According to r2SCAN meta-GGA, a neutral yttrium-on-silver antisite (6-fold site) in Ag$_{5}$Y (F-43m, No. 216) (24 atoms per supercell) has a mean radial displacement of the defect's first coordination shell (positive outward) of 0.044 Å and a maximum host-atom displacement of 0.182 Å.
At the r2SCAN meta-GGA level, a neutral germanium-on-nickel antisite (site 4 of 4) in AsGe$_{2}$Ni$_{9}$ (P4/mmm, No. 123) (48 atoms per supercell) shows a mean radial displacement of the defect's first coordination shell (positive outward) of 0.028 Å and a maximum host-atom displacement of 0.194 Å.
According to r2SCAN meta-GGA, a neutral manganese vacancy in stannite-type CuInMn$_{2}$Se$_{4}$ (32 atoms per supercell) has a mean radial displacement of the defect's first coordination shell (positive outward) of -0.084 Å and a maximum host-atom displacement of 0.123 Å.
According to r2SCAN+rVV10, a neutral tungsten vacancy in NbSe$_{8}$TiW$_{2}$ (P-6m2, No. 187) (36 atoms per supercell) has a mean radial displacement of the defect's first coordination shell (positive outward) of 0.088 Å and a maximum host-atom displacement of 0.257 Å.
According to r2SCAN meta-GGA, a neutral S vacancy in MgZnS2 (I-42d) (32-atom cell) has a mean radial displacement of the defect's first coordination shell (positive outward) of -0.254 Å and a maximum host-atom displacement of 0.551 Å.
According to DFT (PBEsol), a neutral Ru-site vacancy in URuGa5 (P4/mmm) (simulation box of 28 atoms) has a mean radial displacement of the defect's first coordination shell (positive outward) of -0.095 Å and a maximum host-atom displacement of 0.101 Å.
At the r2SCAN meta-GGA level, a neutral sulfur vacancy (site 3 of 5) in Cd$_{6}$S$_{5}$Te (Cm, No. 8) (36 atoms per supercell) shows a mean radial displacement of the defect's first coordination shell (positive outward) of -0.134 Å and a maximum host-atom displacement of 0.759 Å.
According to r2SCAN meta-GGA, a neutral Ga-on-P antisite (next to 2 Al and 2 Ga) in Ga5Al3P2As6 (Pm) (32-atom cell) has a mean radial displacement of the defect's first coordination shell (positive outward) of 0.083 Å and a maximum host-atom displacement of 0.141 Å.